- Si dangling bond with three N back-bonds plus an added H atom near the interface between Si3N4 and the polar faces of Al0.25Ga0.75N, 1.0 Å into the amorphous Si3N4 from interface 2, the N face, (000-1), of Al0.25Ga0.75N against Si3N4: HISS (remark: one site in one model; shallow levels aren't counted; a lower structure may be missing; a form with H as a separate proton is probably lower) stable charge from the valence band maximum to the conduction band minimum of Al0.25Ga0.75N 0.00 e
- Mg on Ga's site with added H near the interface of Al2O3 on Al0.25Ga0.75N(0001), 3.5 Å into the Al0.25Ga0.75N from interface 1, the Ga face, (0001), of Al0.25Ga0.75N against Al2O3: HISS (remark: one site in one model; shallow levels aren't counted; its depth differs with its charge) stable charge from the valence band maximum to the conduction band minimum of Al0.25Ga0.75N 0.00 e